First-principles data

CoSn [Pm-3m], same cell size and shape as CoAl / PBEsol / density of states within about 0.2 eV of the Fermi level: 0.721 states/eV per atom / mean Fermi velocity: 4.061 10⁵ m/s / shear modulus (Hill average): 123.3 GPa / Young's modulus (Hill average): 341.3 GPa / elastic constant C11: 582.0 GPa / elastic constant C12: 445.2 GPa